## yttrium bismuth telluride YBiTe₃ (space group R3m, rhombohedral)
GGA-PBE results
calculated band-gap energy: 0.80 eV

## indium gallium aluminum nitride InGa₂Al₃N₆ (space group Cm, monoclinic), under an applied pressure of 4 GPa
r²SCAN results
remark: doubtful
hole eff. mass (directional harmonic avg.): 0.784 m_0

## Cd2HgS2Se (space group P3m1), +1.6% biaxial strain in the (0001) plane
GGA-PBE results
strain energy per atom: 3.484 meV atom⁻¹
avg. in-plane stress (+ = tension): 1.348 GPa

## Ag-In-Sn compound Ag₆InSn (space group P4/mmm, tetragonal)
LAK results
atomic volume: 20.7 Å³/atom

## A-type Y₂O₃ (space group P-3m1, trigonal)
GW (G0W0@PBEsol) results
calculated band-gap energy: 5.91 eV
measured: Y2O3 (cubic, Ia-3): band gap 5.6 eV

## ordered Mg₀.₄Zn₀.₆O (space group R-3m, rhombohedral), under an applied pressure of 3 GPa
GGA-PBE results
volume strain εV: -1.786 %

## Co-Ni-Al compound CoNiAl₂ (space group P4/mmm, tetragonal), +2.4% equibiaxial strain in (100)
DFT-LDA results
atomic volume: 11.3 Å³/atom

## tetragonal TiBaO₃, -1.5% uniaxial strain parallel to [001]
GGA-PBE results
remark: doubtful
hole eff. mass (directional harmonic avg.): 1.211 m_0

## Mg-In compound MgIn₃ (space group P4/mmm, tetragonal), input structure in space group P4/mmm
GGA-PBEsol results
DOS within ~0.2 eV of EF: 0.468 states/eV per atom

## MgZn5O6 (space group Cm)
SevenNet-l3i5 (machine-learned potential) results
lowest Γ-point phonon frequency excluding acoustic modes (imaginary reported as negative): 92.31 cm^-1

## ordered VMoGe₁.₅Si₂.₅ (space group Amm2, orthorhombic), keeping the Nb₂Mo₂Ge₃Si₅ lattice
LDA (VWN) results
DOS within ~0.4 eV of EF: 0.389 states/eV per atom

## NaCl-type NdS
GGA-PBEsol results
DOS within ~0.2 eV of EF: 7.204 states/eV per atom
mean Fermi speed: 0.380 10⁵ m/s
degree of spin polarisation around EF: 96.19 %
largest on-site spin moment: 3.429 μB

## Cu2Al3 (space group P-3m1), -0.8% biaxial strain in the (0001) plane
PET-OMat-S (machine-learned potential) results
lowest Γ-point phonon frequency excluding acoustic modes (imaginary reported as negative): 126.5 cm^-1

## monoclinic NaOH
GGA-PBEsol results
lattice constant a: 3.407 Å
b: 3.371 Å
length of lattice vector c: 5.655 Å
theoretical density: 2.139 g cm⁻³
average nearest-neighbor distance ⟨dNN⟩: 1.419 Å
β (conventional cell): 107.0 degrees
measured: NaOH (Cmcm): density 2.03 g/cm³

## titanium oxide TiO₂ (space group P3₂21, trigonal), under biaxial strain of +1.5% in the (0001) plane, other dimensions fixed
GFN1-xTB (tight binding) results
strain energy per atom: 2.830 meV atom⁻¹
avg. in-plane stress (+ = tension): 1.742 GPa

## Cs₆OCl₄ (space group R-3c, rhombohedral)
GGA-PBEsol results
remark: doubtful
hole eff. mass (directional harmonic avg.): 5.420 m_0